Simulation summary

With r2SCAN, we obtain for the Co4Fe5 (1 1 0) surface [I4/mmm] (17.8 Å thin film) a work function of 4.92 eV.

With HSE06, we obtain for the Ni2PtSc3 (1 0 1) surface [P4/mmm] (12.0 Å thin film) a work function of 3.36 eV.

With PBEsol, we obtain for the PtBa2 (11-20) surface [R-3m] (9.0 Å thin film) a work function of 2.35 eV.

With r2SCAN, we obtain for the Ga3ZnY4 (0 1 0) surface [Imm2] (4.3 Å thin film) a work function of 3.06 eV.

Calculations on the Ir2Ti2Ca (1 0 0) surface [I4/mmm] (8.4 Å thin film) with HSEsol+SOC yield a work function of 3.50 eV.

Calculations on the Cu4Ni4Pt (1 0 0) surface [I4/mmm] (7.6 Å thin film) with HSE06 (remark: doubtful) yield a work function of 4.19 eV.

Calculations on the ZnAuLa2Si2 (11-20) surface [P-6m2] (6.4 Å thin film) with PBEsol yield a work function of 3.80 eV.

With HSE12s, we obtain for the In4MgSr5 (1 1 0) surface [P4/mmm] (11.4 Å thin film) a work function of 2.90 eV.

Calculations on the InAg3Au (11-20) surface [R3m] (10.4 Å thin film) with r2SCAN yield a work function of 4.17 eV.

Calculations on the NiPtGe2 (0 1 0) surface [P2_1/m] (7.2 Å thin film) with PBEsol yield a work function of 4.76 eV.

Calculations on the CoZrGe (0 1 0) surface [Pnma] (7.8 Å thin film) with r2SCAN+rVV10 yield a work function of 4.35 eV.

With HISS, we obtain for the (100) surface of TaV4Ga3 [Immm] (8.5 Å film) a work function of 3.98 eV.

With PBEsol, we obtain for the (101) surface of Nb3IrPt2 [P4/mmm] (5.5 Å film) a work function of 4.62 eV.

Calculations on the RhHf5Sb2 (1 0 0) surface [I4/mcm] (10.9 Å thin film) with PBEsol yield a work function of 4.17 eV.

Calculations on the Zr2S3 (0 1 0) surface [C2/m] (10.7 Å thin film) with r2SCAN+SOC yield a work function of 4.05 eV.

Calculations on the Ir4Ti4Zr5 (1 1 0) surface [I4/m] (22.4 Å thin film) with LDA yield a work function of 3.11 eV.

With LDA, we obtain for the SnAu2In2 (0 1 0) surface [P2_1/m] (9.4 Å thin film) a work function of 4.54 eV.

With SG4, we obtain for a (110) film of Ca4ZrPd5 (about 10 Å thick ({110} on the underlying cubic axes), with Cd for the outermost Ca) a work function of 4.10 eV.

Calculations on a film with its surfaces parallel to the (100) planes of Ni4Co4Mn (around 11 Å in thickness, indices relative to the ordered structure's axes, outermost Ni exchanged for Pd) with HSE06 yield a work function of 4.11 eV.

With r2SCAN, we obtain for the ZnRh2Y2 (1 0 0) surface [C2/c] (4.8 Å thin film) a work function of 2.93 eV.

With r2SCAN, we obtain for the Ga2Mg3Ba (1 0 0) surface [C2/m] (7.7 Å thin film) a work function of 3.16 eV.

Calculations on the AuPt2Fe (1 1 0) surface [P4/mmm] (5.9 Å thin film) with v2-sregTM yield a work function of 5.20 eV.

With HSE06, we obtain for the ZnNi2Sc (1 1 0) surface [P4/mmm] (4.4 Å thin film) a work function of 3.89 eV.

Calculations on the PdPtZr6 (1 0 0) surface [I4/mmm] (4.7 Å thin film) with HSE06 yield a work function of 3.84 eV.